Computed values

Within r2SCAN+rVV10, one CO molecule in densified glassy SiO2 (at one cell's bottleneck, in a ring of 9 Si and 9 O atoms, centred 2.03 Å from the nearest atom of the undisturbed glass, closest contact C to O 2.32 Å, at the transition state) (remark: the glass is a bond-switching model) is found to have a largest harmonic wavenumber of the guest species with the host immobilized of 2130 1/cm, a 2nd highest harmonic vibrational wavenumber of the guest in the rigid glass of 400 1/cm, a harmonic wavenumber ν̃ of the 3rd highest guest mode in a rigid glass matrix of 280 1/cm, an ω_harm of the guest (4th highest mode, fixed host) of 210 1/cm and an ω_harm of the guest (5th highest mode, fixed host) of 150 1/cm.